Calculated properties

Task: estimate the DFT-PBEsol result for the (100) face of YPt5Al2 intermetallic in I4/mmm (6.1 Å film).
Answer: specific surface energy 1.92 J m⁻²

Q: What does DFT-PBEsol give for the (010) face of Cs2SnHg2Te4 (cesium tin mercury telluride) in C2/m (9.4 Å film)?
A: The specific surface energy is 0.24 J m⁻².

Task: estimate the DFT-r2SCAN result for the (010) face of MgNiIn intermetallic in Pnma (10.7 Å film).
Answer: specific surface energy 1.05 J m⁻²

Task: estimate the DFT-PBEsol result for the (010) face of W2B3 (tungsten boride) in Imm2 (12.3 Å film).
Answer: specific surface energy 3.80 J m⁻²

Q: What does PET-OMAD-S (machine-learned potential) give for the (100) ordered PbS0.8Te0.2 surface in Immm (8.5 Å film)?
A: The specific surface energy is 0.32 J m⁻².

Q: What does DFT-PBEsol give for the (001) face of Ta2RuPt intermetallic in C2/m (14.5 Å film)?
A: The specific surface energy is 2.53 J m⁻².

Q: What does PET-OMAD-S (machine-learned potential) give for the (110) face of Pd3InSn2 intermetallic in Cmcm (12.2 Å film)?
A: The specific surface energy is 1.05 J m⁻².

Task: estimate the DFT (LDA) result for the (001) surface of CaO2 in Immm (11.4 Å film) (remark: doubtful: it includes the strain energy of another functional's geometry).
Answer: specific surface energy 0.90 J m⁻²

Task: estimate the r2SCAN+rVV10 result for the (100) face of Ca2MgRh2 intermetallic in P4/mbm (13.9 Å film) (remark: doubtful: it includes the strain energy of another functional's geometry).
Answer: specific surface energy 1.29 J m⁻²

Task: estimate the BEEF-vdW result for the (100) face of V3Ga2 intermetallic in P4/mbm (9.8 Å film) (remark: doubtful: it includes the strain energy of another functional's geometry).
Answer: specific surface energy 2.25 J m⁻²

Q: What does BEEF-vdW give for the (100) ordered Cd0.2Hg0.8S0.4Se0.6 surface in Imm2 (6.4 Å film) (remark: doubtful: it includes the strain energy of another functional's geometry)?
A: The specific surface energy is 0.25 J m⁻².

Task: estimate the DFT-PBEsol result for the (110) surface of BaHfWN4 in P21/m (7.9 Å film).
Answer: specific surface energy 0.90 J m⁻²

Q: What does PET-OMAD-S (machine-learned potential) give for the (100) face of Ag2S (silver sulfide) in P2_12_12_1 (8.8 Å film)?
A: The specific surface energy is 0.20 J m⁻².

Q: What does DFT-PBEsol give for the (11-20) surface of Co3PdNi2 in P-6m2 (7.6 Å film)?
A: The specific surface energy is 2.45 J m⁻².

Q: What does DFT-PBEsol give for the (11-20) Sc2GeTe surface in R3m (5.9 Å film)?
A: The specific surface energy is 1.25 J m⁻².

Q: What does optB88-vdW give for the (001) surface of Pt3Sn4 in C2/m (10.8 Å film) (remark: doubtful: it includes the strain energy of another functional's geometry)?
A: The specific surface energy is 0.81 J m⁻².

Q: What does DFT-r2SCAN give for the (010) surface of Cd2Hg2ZnS5 in Cm (8.1 Å film)?
A: The specific surface energy is 0.35 J m⁻².

Q: What does DFT-r2SCAN give for the (100) face of Sc2Pd2Sn intermetallic in P4/mbm (3.7 Å film)?
A: The specific surface energy is 1.40 J m⁻².

Task: estimate the DFT-PBEsol result for the (100) face of K2CuVSe4 (potassium copper vanadium selenide) in Fddd (4.2 Å film).
Answer: specific surface energy 0.82 J m⁻²

Q: What does DFT (LDA) give for the (100) surface of Ta2InSe2S2 in Imm2 (6.8 Å film) (remark: doubtful: it includes the strain energy of another functional's geometry)?
A: The specific surface energy is 1.11 J m⁻².

Task: estimate the PBEsol+D3(BJ) result for the (100) NaAsS2 surface in C2/c (13.2 Å film) (remark: doubtful: it includes the strain energy of another functional's geometry).
Answer: specific surface energy 0.51 J m⁻²

Task: estimate the MS-PBEl result for the (11-20) ordered Mg0.4Cd0.6S0.8Se0.2 surface in R3m (8.2 Å film) (remark: doubtful: it includes the strain energy of another functional's geometry).
Answer: specific surface energy 0.37 J m⁻²

Task: estimate the SOGGA result for the (110) face of Y4RuNi3 intermetallic in P4/mmm (11.8 Å film) (remark: doubtful: it includes the strain energy of another functional's geometry).
Answer: specific surface energy 1.47 J m⁻²

Q: What does WC give for the (001) face of Sc4TiSb5 (scandium titanium antimonide) in I4/mmm (14.4 Å film) (remark: doubtful: it includes the strain energy of another functional's geometry)?
A: The specific surface energy is 0.66 J m⁻².

Task: estimate the DFT-PBEsol result for the (100) face of Ir3Pt intermetallic in I4/mmm (5.8 Å film).
Answer: specific surface energy 2.98 J m⁻²

Task: estimate the DFT-PBEsol result for the (101) surface of HfMoN in P4/nmm (8.8 Å film).
Answer: specific surface energy 3.42 J m⁻²

Task: estimate the DFT-PBEsol result for the (100) face of AgAl3 intermetallic in Pmmn (7.3 Å film).
Answer: specific surface energy 1.05 J m⁻²

Task: estimate the DFT-HSE06 result for the (110) Ba3ZnN2O surface in P4/mmm (8.6 Å film).
Answer: specific surface energy 0.36 J m⁻²

Task: estimate the DFT-HSE06 result for the (10-11) face of Li6UO6 (lithium uranium oxide) in R-3m (10.3 Å film).
Answer: specific surface energy 0.47 J m⁻²

Q: What does DFT (LDA) give for the (001) face of Mg5Pt6In intermetallic in Immm (6.3 Å film) (remark: doubtful: it includes the strain energy of another functional's geometry)?
A: The specific surface energy is 1.88 J m⁻².

Q: What does PET-OMAD-S (machine-learned potential) give for the (11-20) Sr2Ag2PBi surface in P3m1 (6.9 Å film)?
A: The specific surface energy is 0.59 J m⁻².

Task: estimate the DFT-r2SCAN result for the (010) Sc3As2Se surface in Immm (10.8 Å film).
Answer: specific surface energy 0.65 J m⁻²